Simulation summary

Compound & Symmetry & Case & Method & Remark & Result \\
\hline
amorphous gallium-zinc oxide (1:1 Ga:Zn) & - & Ga atom (bonded to 4 O; 2.86 Å from the defect) at an O vacancy holding two H (charge +2; as one H on metal and a hydroxyl; the missing O was bonded to 2 Ga and 1 Zn; nearest metals Ga at 1.8 Å, Zn at 2.2 Å, Ga at 2.9 Å, Zn at 3.1 Å and Ga at 3.2 Å) & r²SCAN & such values missed their lab check; a learned potential made the glass & ⁷¹Ga C_Q -25.7 MHz; quadrupolar asymmetry 0.82 \\
hydroxylated anatase TiO$_{2}$ (001) facet with 4.7 singly coordinated OH groups per nm² & - & C atom (in C11H19O2Ti; bonded to 3 H and C; 4.4 Å above the adsorbate-free surface's top heavy atom; one of 3 alike) of the adsorbed product of the step O-Ti(C5Me5)(OMe)2* + H2O → O-Ti(C5Me5)(OH)(OMe)* + MeOH (earlier: Ti(C5Me5)(OMe)3 binds at O-H and loses OMe as MeOH), surface coverage 0.78 nm⁻² & PBEsol ΔSCF on r2SCAN+rVV10 geometries & not checked against measurements; the real surface's full reconstruction is left out; the product may have lower forms & core-level C 1s binding-energy shift (relative to C bonded to 3 H and C in gaseous Ti(C5Me5)(OMe)3) 0.84 eV \\
Pd2Si & P-62m & Nb migration by the vacancy mechanism, on Pd's site, paired with a vacancy of Pd & optB86b-vdW on r2SCAN geometries & not checked against measurements; activation energies built on it missed their lab check & activation energy for migration within the (001) plane 1.87 eV; highest saddle-point energy for solute jumps, relative to the most stable solute–vacancy pair 1.87 eV \\
As-for-Si substitution at a Si dangling bond whose Si is back-bonded to two C and one N, near the nitrided SiO$_{2}$/4H-SiC(11$\bar{2}$0) interface & - & site 0.7 Å into 4H-SiC from slab interface 2 & TASK & one site in one model; shallow levels aren't counted & charge state of lowest formation energy for E$_{F}$ from E$_{v}$ to E$_{c}$ of 4H-SiC 0.00 e \\